Computed values

Formula	Symmetry	Case	Theory	Remark	Result	measured
InRuO4	P21/c	-	HSE	-	calculated energy gap 1.8 eV	-
LaWBO<sub>6</sub>	P2<sub>1</sub>, #4	-	r2SCAN+rVV10	-	mean atomic volume 13 Å³/atom	-
KZrS<sub>2</sub>F	P2<sub>1</sub>/m, #11	-	HSE	-	calculated min. direct gap 2.59 eV; calculated E<sub>gap</sub> with SO coupling 2.57 eV	-
K<sub>2</sub>PtTe<sub>2</sub>	Immm, #71	-	G0W0 from r2SCAN	-	quasi-particle gap from single-shot GW 1.91 eV	-
Ti<sub>8</sub>N<sub>5</sub>	R-3m, #166	-	r²SCAN	-	shear modulus G 98 GPa; E-modulus 256 GPa	-
CdZn<sub>2</sub>Se<sub>3</sub>	Cc, #9	-	r²SCAN	-	net magnetic moment μ 0.0 Bohr magnetons per atom	-
Heusler LiNi<sub>2</sub>Sn	-	(111) facet, spin-unpolarized	r²SCAN	-	work function Φ 3.1 eV	-
HfGeO4	I41/amd	neutral O vacancy	r²SCAN	-	change in total cell magnetization due to one vacancy 0.00 Bohr magnetons	-
ZnHfO<sub>3</sub>	R-3c, #167	(01-12) facet	r²SCAN	-	r2SCAN molecular adsorption energy of H<sub>2</sub> -0.18 eV	-
ZrSi<sub>2</sub>O<sub>6</sub>	C2/c, #15	nickel at an interstitial site	the study of a defect (r2SCAN, against HSE06's band edges)	-	energy of formation of the defect with the Fermi energy at the gap centre, in the growth limit that favours it 1.77 eV; interstitial E<sub>f</sub> at E<sub>F</sub> = E<sub>g</sub>/2 (elemental chemical potential) 1.77 eV	-
RbNaTe5	Cm	-	r²SCAN	-	compression modulus 12 GPa	-
rock-salt YSb	Fm-3m	(100) surface	r2SCAN+rVV10	-	work function Φ 4.1 eV	-
Ga<sub>2</sub>Si<sub>2</sub>O<sub>7</sub>	C2/c, #15	(11-1) facet	G0W0 from r2SCAN, with the vacuum from r2SCAN	-	G₀W₀ ionization energy (IE) of the lowest-energy facet 10.26 eV; depth of the G0W0 conduction band minimum below the vacuum level at the most stable surface 3.01 eV	-
half-Heusler LuPtSb	F-43m	(110) surface, slab: large	learned potential, on a structure that it relaxed and DFT didn't	-	MLIP adsorption energy of O (MLIP-relaxed structure, no DFT relaxation) -0.94 eV	-
tetragonal scheelite BiVO4	I41/a	-	r²SCAN	-	density 7.06 g/cm^3; decomposition energy (negative if stable) -61 meV/atom; E<sub>coh</sub> per atom 5.17 eV atom⁻¹	BiVO4 (pucherite, Pbcn): density 6.57 g/cm³ (calculated from X-ray cell)
SrCu<sub>2</sub>GeSe<sub>4</sub>	Ama2, #40	(010) facet	HSE06, as a correction to r2SCAN+rVV10	from the mean of two faces 1.4 eV apart; about 0.5 eV more on a face of like energy	IP_HSE06 4.97 eV; EA (HSE06, most stable surface) 3.26 eV	-
1T-PtS2	P-3m1	-	r2SCAN+rVV10	-	net magnetic moment μ 0.0 Bohr magnetons per atom	-
Hg<sub>4</sub>BeSe<sub>5</sub>	I-4, #82	sodium at an interstitial site	a hydrogen-like model (on r2SCAN+rVV10's band mass)	a hydrogen-like estimate	donor ionization energy 0.00 eV; depth of the defect's deepest level from the nearer band edge 0.00 eV	-
CdGa<sub>2</sub>Se<sub>2</sub>	R-3m, #166	-	rev-vdW-DF2	-	density 4.99 g/cm^3; decomposition energy (negative if stable) 110 meV/atom	-
perovskite ThTaN<sub>3</sub>	-	-	r²SCAN	-	mean atomic volume 13 Å³/atom	-
Zn<sub>2</sub>Sn<sub>2</sub>Sb<sub>3</sub>As	C2, #5	-	r²SCAN	-	calculated min. direct gap 0.07 eV; calculated E<sub>gap</sub> with SO coupling 0.00 eV	-
NaSnN	P6<sub>3</sub>mc, #186	-	r2SCAN+rVV10	-	calculated energy gap 1.5 eV	-
WFeB	Pnma, #62	-	r²SCAN	-	mean atomic volume 10 Å³/atom	-
HfTaN	P3m1, #156	-	r²SCAN	-	shear modulus G 137 GPa; E-modulus 346 GPa	-
Ba<sub>3</sub>MgO<sub>4</sub>	Pnma, #62	-	r2SCAN+rVV10	-	enthalpy of formation -2.8 eV atom⁻¹	-
SrMg<sub>15</sub>Te<sub>8</sub>S<sub>8</sub>	C2, #5	(22-1) facet	r²SCAN	-	surface energy 0.5 J m⁻²	-
LiNi<sub>4</sub>As<sub>2</sub>	P4<sub>2</sub>/mnm, #136	-	r²SCAN	-	density 7.13 g/cm^3; decomposition energy (negative if stable) 9 meV/atom; E<sub>coh</sub> per atom 4.07 eV atom⁻¹; D(E<sub>F</sub>) 0.61 per eV per atom	-
Ti6SiN4	Cmcm	neutral N vacancy	r²SCAN	-	change in total cell magnetization due to one vacancy 0.00 Bohr magnetons	-
Co<sub>7</sub>Pt	Fm-3m, #225	(211) facet	GGA-PBEsol	-	surface energy 2.7 J m⁻²	-
OsAl<sub>31</sub>Sb<sub>8</sub>As<sub>24</sub>	Cm, #8	-	r2SCAN+rVV10	-	largest atom-resolved magnetic moment 0.37 Bohr magnetons; magnetisation μ<sub>0M</sub> 0.00 T; FM stabilisation energy against the most favourable competing order -6 meV per magnetic atom	-
Nb<sub>4</sub>W<sub>3</sub>	R-3m, #166	-	r²SCAN	-	mean atomic volume 17 Å³/atom	-
wurtzite InSb	P6<sub>3</sub>mc, #186	aluminum on the indium site	the study of a defect (r2SCAN+rVV10, against HSE06's band edges)	-	energy of formation of the defect with the Fermi energy at the gap centre, in the growth limit that favours it 0.14 eV	-